## hydroxylated low-cristobalite SiO2(101) with 4.9 non-geminal silanols per nm², etch step (*NH)2(*O)SiF + CH3F(g) → (*NH)(*O)SiF2 + *NH(CH3) (CH3F breaking the Si-N back bond; NH in place of two of the site's O neighbours), surface unit cell of 1.63 nm²
r2SCAN+rVV10 results
remark: not checked against measurements
pre-reaction adsorption energy, negative for a bound state: -0.48 eV
energy of reaction, separated reactants to product: 0.08 eV
E_rxn at the lowest-energy site found, separated reactants → product: -0.56 eV

## 2×1-reconstructed clean Si(001) surface at +1.5% biaxial in-plane strain, reaction Ge2H6(g) → GeH3* + GeH3* (dissociative adsorption; the two halves go to facing atoms of two dimer rows) at whichever two nearby dimer atoms give the lowest path (bare Si and bare Si), surface cell area 2.44 nm²
r2SCAN+rVV10 results
remark: not checked against measurements
adsorption energy prior to reaction, negative for binding: -0.51 eV
energy of reaction from isolated reactants to product, at the best site identified: -2.61 eV

## fluorinated α-Al2O3(0001), with 10.2 F per nm², ligand transfer F* + TiCl4 → Cl* + TiFCl3, which hands Cl to a top Al atom (originally bonded to 2 O and 2 F), 1.37 nm² cell
rev-vdW-DF2//r2SCAN+rVV10 results
remark: not checked against measurements; the starting site has a lower form
pre-reaction adsorption energy, negative for a bound state: -0.63 eV
net reaction energy including product desorption, relative to the separated reactants: 0.00 eV
reaction energy with products still adsorbed, relative to the separated reactants: -0.70 eV
energy change on desorption of the gaseous product: 0.70 eV

## clean AlN(0001) with a 2×2 Al-adatom reconstruction, reaction N2H4(g) → N2H3* + H* (dissociative adsorption; N2H3 goes to the Al rest atom and H to the Al adatom) at an adatom and the nearest rest atom (bare Al and bare Al), surface cell area 1.00 nm²
rev-vdW-DF2//r2SCAN+rVV10 results
remark: not checked against measurements
adsorption energy prior to reaction, negative for binding: -1.90 eV
product energy referenced to the separated reactants: -2.41 eV